r²SCAN predicts that Ti2PdNiSi4 (Pm) has a ΔEf of -0.51 eV per atom.
rVV10 gives C20F14N4 (P-1) (under 3 GPa) a volume per atom of 10.8 Å³ per atom.
GGA-PBEsol gives MgCuAgZn6 (Cm) ((010) biaxial strain, ε = +0.75%) a density of electronic states g(E) within roughly 0.2 eV on either side of the Fermi level of 0.268 states/eV per atom, an E_strained − E_unstrained of 0.798 meV atom⁻¹ and a mean in-plane normal stress in the tension-positive convention of 0.976 GPa.
EAM (force field) predicts that Ni2Cu3Pt3Al2 (Pm) (remark: doubtful: it relaxed to a cell whose proportions differ from the given one's by over 8%) has a lowest zone-centre optic mode frequency (negative when imaginary) of 44.20 cm⁻¹.
r²SCAN gives Ga4BAs2Sb3 (Imm2) a conduction-band effective mass of 0.05 m_e.
GGA-PBEsol predicts that CuWS4 (P2/c) has a volume per atom of 16.7 Å³ per atom.
optB88-vdW predicts that Ga3AsTe3 (R3m) has a density of electronic states g(E) within roughly 0.2 eV on either side of the Fermi level of 0.286 states/eV per atom.
DFT-LDA gives KRhF6 (R-3) (+2% biaxial strain in the (10-10) plane, other dimensions held) a theoretical energy gap of 0.00 eV.
r²SCANh predicts that CsSnBiBr6 (P312) has a theoretical energy gap of 3.38 eV.
DFT-LDA gives WFeB2 (Pnma) a density of electronic states g(E) within roughly 0.4 eV on either side of the Fermi level of 0.472 states/eV per atom.
HSE predicts that AgAuCdO2 (C2/c) has a volume per atom of 18.6 Å³ per atom.
SevenNet-0+D3(BJ) (machine-learned potential) gives Ti2SnSiO8 (Imm2) a volume per atom of 10.3 Å³ per atom.
r²SCAN gives Pd2Ni (Pnma) (spin polarisation off) a lattice parameter along the a axis of 5.349 Å, a unit-cell edge length b of 3.822 Å, a c-axis length of 7.956 Å, a crystal density of 11.09 g/cm^3 and a ⟨dNN⟩ of 2.581 Å.
HSE gives TiMnTe4 (C2/m) ((100) biaxial strain, ε = +1.6%) a theoretical energy gap of 0.00 eV.
r²SCAN gives Ti6Fe5Al (Immm) (at 8 GPa) a maximum distance from Fe to its first-shell neighbors of 2.953 Å and a dilatation ΔV/V of -3.861 %.
optB88-vdW gives C10H10FeN4O10 (P-1) a largest atomic spin magnetic moment of 1.888 Bohr magnetons.
HSE gives NiPd2Co (I4/mmm) a density of electronic states g(E) within roughly 0.2 eV on either side of the Fermi level of 0.325 states/eV per atom, a spin polarization near EF of -30.65 % and a largest atomic spin magnetic moment of 2.446 Bohr magnetons.
GGA-PBEsol gives LaTa2Fe3 (P4/mmm) (spins alternating (100) planes) a density of electronic states g(E) within roughly 0.4 eV on either side of the Fermi level of 0.900 states/eV per atom, a largest atomic spin magnetic moment of 0.000 Bohr magnetons and an E − EFM (reference started ferromagnetic) of 0.09 meV per Fe atom.
HSE predicts that ordered Al0.5In0.5 (Pmmn) (remark: doubtful: the k-mesh, or the interpolation on it, may be too coarse) has a density of electronic states g(E) within roughly 0.4 eV on either side of the Fermi level of 0.425 states/eV per atom.
HSE gives TbInS2 (R-3m) a largest atomic spin magnetic moment of 5.903 Bohr magnetons.
HSE gives CrPd8 (I4/mmm) (spins antiparallel between neighbouring (110) planes) a theoretical energy gap of 0.00 eV.
SevenNet-0 (machine-learned potential) predicts that AgIn2F7 (R-3m) has a B0 of 76 GPa.
GGA-PBEsol predicts that LiHg2GaTe4 (I-42m) has a directionally averaged hole effective mass (harmonic mean) of 0.135 m_e.
PET-OMat-S (machine-learned potential) gives ordered Mg0.5Hg0.5S (Cm) ((001) biaxial strain, ε = -1%) a volume per atom of 24.7 Å³ per atom.